[DD-PBE0] substitutional N at the O site in low-density amorphous InGaZnO4 (ρ = 5.24 g/cm³), at an O site originally bonded to Ga at 1.80 Å, Ga at 1.87 Å, Zn at 1.95 Å, Fermi level at the conduction band minimum, against ½N2 and ½O2 (remark: a learned potential made the glass; not checked against measurements, and a related check on crystals missed; a single hole may be bound too weakly; one site in one model): formation energy in charge state 0 = 4.64 eV
[rev-vdW-DF2] CH2CH(CH)O adsorbed on the Mo(111) surface (remark: this method missed its lab check): formation energy (gas-phase references: CH4, H2O, H2) = 1.89 eV